Computed values

Experiment gives NbCo3 (phase not stated) a formation enthalpy of -14.1 kcal/mol (298 K). With r2SCAN, we obtain for NbCo3 in R-3m an enthalpy of formation of 0.0 eV/atom.

Calculations on Nb2MoWS6Se2 in P1 (under biaxial strain of -2% in the (001) plane) with r²SCAN+D3(BJ) yield an atomic volume of 19 Å³/atom.

Calculations on InGa3Al2N6 in R3 (-3% biaxial strain in the (11-20) plane) with r2SCAN yield a conduction-band effective mass of 0.23 m₀.

Calculations on CaF2 in P42/mnm with r2SCAN yield a conduction-band effective mass of 0.61 m₀.

With optB88-vdW, we obtain for Li2CaZrAs4 in P4mm an atomic volume of 20 Å³/atom.

Calculations on HfFeBC in P4/nmm (under biaxial strain of +1.5% in the (001) plane) with r2SCAN (remark: not the ground state) yield a mean density of states in a window of roughly ±0.2 eV centred on EF of 0.383 states/eV per atom, a near-EF spin polarization of -17.85 % and a largest atomic spin magnetic moment of 1.898 μ_B.

With r2SCAN, we obtain for In4AlAsSb4 in R3m (under biaxial strain of -1.5% in the (0001) plane) an a-axis lattice constant of 4.458 Å, a length of lattice vector c of 55.74 Å, a density ρ of 5.444 g/cm^3, an average nearest-neighbor distance of 2.700 Å, a shortest As–neighbor distance in the first coordination shell of 2.458 Å and a largest As–ligand distance in the first coordination shell of 2.701 Å.

With PBEsol, we obtain for Ca5S4Se in C2/m (+0.75% shear strain between [001] and [010]) a directionally averaged hole effective mass (harmonic mean) of 0.491 m₀, a strain-induced change in total energy of 0.193 meV atom⁻¹ and a shear component of the stress tensor of 0.360 GPa.

With r2SCAN, we obtain for Ga5N2PAs2 in R3m (-0.8% biaxial strain in the (0001) plane) an atomic volume of 17 Å³/atom.

Calculations on Al5C3N in P63mc with PET-MAD-S 1.6+D3(BJ) (machine-learned potential) yield a B0 of 159 GPa.

With vdW-DF2, we obtain for Fe2AlGe in P4/mmm (P4/mmm atomic arrangement with 67% mixed pairs) a total magnetic moment per atom of 0.0 μ_B/atom.

Calculations on Pb2Sn2MgCdSe6 in C2 with PET-OMAD-S (machine-learned potential) yield an atomic volume of 25 Å³/atom.